ZrNb2N (P4/nmm) by DFT-r2SCAN => theoretical band-gap energy 0.00 eV
Mg4NiGe (P4/nbm) by DFT-r2SCAN => mass density 3.35 g/cm³, energy relative to competing phases 33 meV/atom, E_coh 2.77 eV atom⁻¹, DOS(E_F) 0.25 per eV per atom
Zn2SiO4 (R-3) by DFT-r2SCAN => mass density 4.26 g/cm³, energy relative to competing phases -33 meV/atom, E_coh 4.97 eV atom⁻¹; vs observed: density = 4 g/cm³ (willemite, specific gravity)
GdNb3O6 (P6322) by DFT-HSE06 => theoretical band-gap energy 2.13 eV
Cs2WO3(SeO3) (Pnma), temperature: 300 by Boltzmann equation in the hybrid HSE06 => average phonon linewidth as a percentage of frequency at 300 K from a BTE calculation at the HSE06 level 10.16 %
La7BiP3S3 (R3) by r²SCAN, with independent particles => extinction coefficient k of the film at 193 nm 1.91, film n at 193 nm 2.05, film thickness required to reach an optical density of 3 at 193 nm 55 nm
AgMg4V3O12 (I-42d) by DFT-r2SCAN => net magnetization 0.00 μB/atom
SmBiO3 (R-3) by DFT-HSE06 => mean atomic volume 16.4 A^3/atom
Co2AlSi2 (P-3m1) by DFT-r2SCAN => net magnetization 0.00 μB/atom
BaSbSe2F (Pmn21) by r²SCAN+rVV10 => mass density 5.39 g/cm³, energy relative to competing phases 25 meV/atom, E_coh 4.18 eV atom⁻¹
Pb2ZrO4 (Ccce) by DFT-HSE06 => net magnetization 0.00 μB/atom
BiPtSbO6 (P312) by r²SCAN+rVV10 => net magnetization 0.00 μB/atom
Li4Ta3NbO12 (R3), (10-17) face by DFT-r2SCAN => surface energy γ 1.32 J m-2
Mn3Cu2As3 (I4/mmm) by DFT-r2SCAN => net magnetization 0.56 μB/atom
CoAlO3 (R-3), temperature: 300, grain: 20 by DFT-r2SCAN => maximum directional lattice thermal conductivity at 300 K from the Boltzmann transport equation with r2SCAN 43.91 W m-1 K-1, directionally averaged lattice thermal conductivity κ_l at 300 K for a monoisotopic composition (Peierls–Boltzmann equation, r2SCAN) 43.25 W m-1 K-1, four-phonon scattering fraction for heat-carrying modes at 300 K from the Boltzmann transport equation with r2SCAN 1.8 %, cutoff MFP giving half of the total lattice thermal conductivity at 300 K by the BTE with the r2SCAN meta-GGA 84.1 nm, lattice thermal conductivity κ_a at 300 K from r2SCAN BTE calculations 43.91 W m-1 K-1, lattice thermal conductivity along the b axis at 300 K (BTE, r2SCAN) 43.91 W m-1 K-1
In2Al2GeTe4 (C2) by r²SCAN+rVV10 => theoretical smallest direct gap 1.65 eV
beta-GaSe (P63/mmc), carriers: holes by a thermal average over PBEsol's bands (fitted to HSE06's, with spin-orbit coupling) => conductivity effective mass of holes from the HSE06 band structure 0.416 m₀
CsZnScS3 (Pnma) by r²SCAN+rVV10 => mean atomic volume 25.5 A^3/atom
Ir2TeO6 (P42/mnm) by DFT-r2SCAN => formation energy from the elements -0.85 eV atom⁻¹
ZrTe3 (P21/m), (001) face by r²SCAN+rVV10 => surface energy γ 0.20 J m-2
PbSnGe2Te4 (R3m), temperature: 600, bands: hse06, carriers: holes, doping: 19 by perturbation theory (r²SCAN) => high-frequency dielectric constant used as input to AMSET 34.8
rhombohedral Ca3SiO5 (R3m) by Boltzmann equation in r²SCAN => wave-like tunneling fraction of the lattice thermal conductivity at 300 K from the Boltzmann transport equation with r2SCAN 20.82 %, ratio of maximum to minimum directional lattice thermal conductivity at 300 K from the Boltzmann transport equation with the r2SCAN functional 1.11, κ_lat along the lowest-conductivity axis (T = 300 K, BTE, r²SCAN) 2.64 W m-1 K-1, mean relative phonon linewidth at 300 K (BTE, r2SCAN) 2.76 %, direction-averaged lattice contribution to the thermal conductivity at 300 K from Boltzmann transport theory at the r2SCAN level 2.82 W m-1 K-1
SrRh2O4 (Pnma) by DFT-r2SCAN => modulus of rigidity (G) 87 GPa, E-modulus 227 GPa
YSi5O (R-3m), temperature: 300 by Boltzmann equation in PET-MAD, on a structure that the potential relaxed and DFT didn't => coherence fraction κ_C/κ_L at 300 K (MLIP, BTE) 1.27 %, relative contribution of four-phonon processes to the scattering of heat-carrying modes at 300 K, from the Boltzmann transport equation with a machine-learned potential 5.1 %, Λ_50 at 300 K (phonon BTE, MLIP) 38.5 nm, 300 K lattice thermal conductivity (LTC) along a from the Peierls–Boltzmann equation using a machine-learned potential 26.45 W m-1 K-1, lattice thermal conductivity along the b axis at 300 K from the Boltzmann transport equation with a machine-learning potential 26.45 W m-1 K-1, κ_L,c(300 K) from MLIP + phonon BTE 7.82 W m-1 K-1